Calculated properties

| compound | space group | case | experiment | theory | remark | result |
|---|---|---|---|---|---|---|
| RuAl3 | Pm-3n, No. 223 | - | - | r²SCAN | - | volume 14.4 A^3/atom |
| Rb2AgIrCl6 | I4/m, No. 87 | - | - | PBEsol | - | heat of formation -1.14 eV atom⁻¹ |
| CaZrSb | P4/nmm | - | - | PBEsol | - | ρ0λ within the basal plane 22.35 10⁻¹⁶ Ω m²; c-axis resistivity–mean free path product 444.2 10⁻¹⁶ Ω m²; polycrystalline Poisson's ratio ν (Hill average) 0.264; longitudinal sound velocity vl (polycrystalline) 4.566 km s⁻¹; transverse elastic wave velocity in the polycrystal 2.587 km s⁻¹; θD from elastic constants 289.5 K |
| BaPd2P4 | I4/mmm | - | - | rSCAN | doubtful: it includes the strain energy of another functional's geometry | heat of formation -0.75 eV atom⁻¹ |
| Cu2ZnPbS4 | I-42m, No. 121 | - | - | PBEsol | without LO-TO splitting | maximum zone-center phonon frequency (no LO-TO splitting) 316 1/cm |
| TaSb2N3 | P4/mmm, No. 123 | - | - | PBEsol | - | density 9.037 g cm⁻³; mean NN distance 2.154 Å; a 4.308 Å; c-axis lattice parameter 4.620 Å; ⟨dNN⟩ (Sb site, 4-fold coordination) 2.232 Å |
| CrW2Ni9 | P-3m1, No. 164 | - | - | OFR2 | doubtful: it includes the strain energy of another functional's geometry | energy relative to the composition-weighted average of CrNi3 and WNi3 in their Pm-3m forms -51.41 meV atom⁻¹ |
| SrNbNiAs2 | I-4m2, No. 119 | - | - | SCAN+rVV10 | - | heat of formation -0.75 eV atom⁻¹ |
| VPdS2 | R-3m | - | - | PET-OMat-S (machine-learned potential) | - | min. optical phonon freq. at Γ (imag. as negative) 90.41 1/cm |
| Pd8Zn | I4/mmm, No. 139 | - | - | GFN1-xTB (tight binding) | - | volume 15.7 A^3/atom |
| RhSn2 | Fm-3m, No. 225 | +1% (001) biaxial strain | unstrained RhSn2 (C16, I4/mcm): band gap = 0 eV (a metal, no gap) | HSE06 | - | computed Eg 0.00 eV |
| Hf2NbC2N | I4mm | - | - | PET-OMAD-S (machine-learned potential) | - | bulk modulus 251 GPa |
| V2AlC MAX phase | P63/mmc, No. 194 | -1.5% biaxial (10-10) strain at constant perpendicular cell length | - | PET-OMAD-S (machine-learned potential) | - | strain energy per atom 6.878 meV atom⁻¹; half-trace of the in-plane stress tensor (compression negative) -6.645 GPa |
| MgAl2O4 | Cmcm | - | MgAl2O4 (Fd-3m): electronic permittivity = 2.96 (square of refractive index); MgAl2O4 (cubic spinel, Fd-3m): refractive index = 1.72 (ceramic) | r2SCAN+D3(BJ)-ATM | - | direction-averaged optical dielectric constant 3.088; long-wavelength index of refraction (isotropic average) 1.757 |
| BaCaZnMg | F-43m, No. 216 | - | - | HSE06 | - | computed Eg 0.00 eV |
| Ti2Te | I4/mmm, No. 139 | - | - | MS2 | - | volume 17.8 A^3/atom |
| Hf3Ti3Mo2WCu3 | Imm2 | - | - | PBEsol | - | heat of formation -0.06 eV atom⁻¹ |
| Mg5ZnO6 | P-3m1, No. 164 | +2.25% (0001) biaxial strain | - | r²SCAN | - | a 3.044 Å; c-axis lattice parameter 14.44 Å; density 4.055 g cm⁻³; mean NN distance 2.125 Å; minimum first-shell distance around Zn 2.154 Å; maximum first-shell Zn–neighbour separation r_max 2.154 Å |
| Au2ZnSnS3Te | Cm, No. 8 | - | - | PBEsol | - | mean density of states in a window of roughly ±0.2 eV centred on EF 0.200 states/eV per atom |
| Li2CdSiSe4 | I-4, No. 82 | -2.4% strain applied along the [100] axis | - | PBEsol | - | strain energy per atom 1.137 meV atom⁻¹; σ_uniaxial (tensile > 0) -0.622 GPa |
| Ir2SbAsSe2 | P21, No. 4 | - | - | r²SCAN | - | mean separation ⟨d⟩ between antimony and its 4 closest neighbors 2.579 Å; mean separation ⟨d⟩ between arsenic and its 4 closest neighbors 2.496 Å |
| SrSn4Se5 | Immm, No. 71 | ε = -3% along [010], all other strain components zero | - | r²SCAN | - | mean NN distance 2.948 Å; minimum first-shell distance around Sr 2.947 Å; maximum first-shell Sr–neighbour separation r_max 3.107 Å |
| Sr2AuBiO6 | C2/m, No. 12 | - | - | r2SCAN+D3(BJ) | - | computed lowest direct bandgap 1.933 eV |
| V | Im-3m | started as R-3m | - | SCAN | - | mean density of states in a window of roughly ±0.2 eV centred on EF 1.730 states/eV per atom; average Fermi velocity 4.094 10⁵ m/s; E − E_bcc 2.29 meV atom⁻¹ |
| SrGa4O7 | C2/c, No. 15 | - | - | HSE06 | - | minimum first-shell distance around O 1.799 Å; maximum first-shell O–neighbour separation r_max 1.887 Å |
| AgAlSe2 | P-4m2, No. 115 | - | AgAlSe2 (chalcopyrite, I-42d): band gap = 2.55 eV | ωB97X | - | computed Eg 6.29 eV |
| HfPtPdCu | I-4m2, No. 119 | +2.4% biaxial (001) strain at constant perpendicular cell length | - | r2SCAN+SOC | - | mean density of states in a window of roughly ±0.2 eV centred on EF 0.370 states/eV per atom; average Fermi velocity 5.529 10⁵ m/s; strain energy per atom 21.92 meV atom⁻¹; half-trace of the in-plane stress tensor (compression negative) 8.943 GPa |
| CaS3 | Aea2 | - | - | PET-OMat-S+D3(BJ) (machine-learned potential) | without LO-TO splitting | maximum zone-center phonon frequency (no LO-TO splitting) 473 1/cm |
| MgCdSeTe | R3m, No. 160 | - | - | PBEsol | doubtful | direction-averaged optical dielectric constant 6.685; long-wavelength index of refraction (isotropic average) 2.586 |
| Sr4AuGa | P4/mmm, No. 123 | - | - | r²SCAN | - | mean density of states in a window of roughly ±0.2 eV centred on EF 0.873 states/eV per atom; direction-averaged ωp 3.448 eV; intraband plasma frequency ωp (E ∥ ab) 3.568 eV; ωp ∥ c 3.194 eV; orientation-averaged ρλ product 21.68 10⁻¹⁶ Ω m²; ρ0λ within the basal plane 19.74 10⁻¹⁶ Ω m² |
| AlGaTe3 | Cc, No. 9 | +1% (100) biaxial strain | - | HSE12s | without LO-TO splitting | maximum zone-center phonon frequency (no LO-TO splitting) 344 1/cm |
| ZnInPS | R3m, No. 160 | - | - | r²SCAN | - | heat of formation -0.62 eV atom⁻¹ |